Computed values

CaZrV$_{2}$O$_{7}$ (No. 5) by r2SCAN+U => DOS effective mass m$_{d}$* of the conduction band 2.5 m_0, conduction band effective density of states N$_{c}$ at 300 K 9.9e+19 per cm³, energy of the next same-spin conduction band above the lowest conduction band 0.09 eV, opposite-spin CB edge relative to the overall CB minimum 0.94 eV, hole effective mass 5.0 m_0, effective hole mass for density of states calculations 3.4 m_0
V$_{3}$Ir$_{2}$Pt (No. 123) by r²SCAN => spectral reflectance R(λ) at 450 nm 63 %, spectral reflectance R(λ) at 550 nm 61 %, spectral reflectance R(λ) at 633 nm 62 %, spectral reflectance R(λ) at 650 nm 61 %
KBi$_{4}$F$_{13}$ (No. 82) by r²SCAN => mean atomic volume 14.4 Å3/atom
Tl$_{3}$Sn$_{2}$TaS$_{6}$ (No. 12) by r2SCAN+rVV10 => mean Bader atomic volume of thallium 28.7 Å³, mean Bader atomic volume of tin 20.7 Å³, mean Bader atomic volume of tantalum 12.7 Å³, mean Bader atomic volume of sulfur 25.7 Å³
Zr$_{3}$Ti$_{2}$Au$_{3}$ (No. 193) by r²SCAN => mean Bader atomic volume of zirconium 17.0 Å³, mean Bader atomic volume of titanium 11.4 Å³, mean Bader atomic volume of gold 26.7 Å³
Cs$_{2}$Hg$_{3}$I$_{8}$ (No. 8) by r2SCAN+SOC => spin splitting of the valence band 0.00 meV, valence-band linear Rashba/Dresselhaus spin-splitting coefficient 0.09 eV Å, spin-orbit-induced spin splitting in the conduction band 13 meV, conduction-band spin-splitting coefficient α 0.28 eV Å
Sr$_{3}$Ca$_{2}$Ir (No. 15) by r2SCAN+rVV10 => Drude plasma frequency 2.11 eV, v$_{F}$,rms 3.41 ×10⁵ m/s, interconnect figure of merit ρλ 40.0 ×10⁻¹⁶ Ω m², ħω_p,min 1.96 eV, maximum Drude plasma frequency 2.34 eV, ρλ product along the best axis 34.1 ×10⁻¹⁶ Ω m²
La$_{2}$Sc$_{2}$Si$_{2}$O (No. 139) by r²SCAN => ε′(633 nm) 3.3, imaginary dielectric function ε$_{2}$(633 nm) 15
LaRuZn2 (Pnma) by r²SCAN => interband part of Im ε(ω) at a photon energy of 3 eV 16, interband part of Im ε(ω) at a photon energy of 5 eV 7.4
double perovskite Ca$_{2}$MgIrO$_{6}$ by r²SCAN => Ca-site V$_{zz}$ -2.11 ×10²¹ V/m², η$_{Q}$(Ca) 0.19, absolute value of the nuclear quadrupole coupling constant of calcium 2.08 MHz, highest NQR transition frequency for Ca 0.445 MHz, Mg-site V$_{zz}$ -0.32 ×10²¹ V/m², η$_{Q}$(Mg) 0.67
LiHoSn (No. 186) by r²SCAN => ratio of absorption cross-section to particle volume for a small sphere suspended in water at wavelengths of 400 to 700 nm 18 μm²/μm³, ratio of absorption cross-section to particle volume for a small sphere suspended in water at wavelengths of 700 to 1350 nm 4.0 μm²/μm³
Y$_{5}$Mg$_{4}$Zn (No. 123) by r²SCAN => Zn-site V$_{zz}$ -0.65 ×10²¹ V/m², η$_{Q}$(Zn) 0.00, absolute value of the nuclear quadrupole coupling constant of zinc 1.91 MHz, highest NQR transition frequency for Zn 0.572 MHz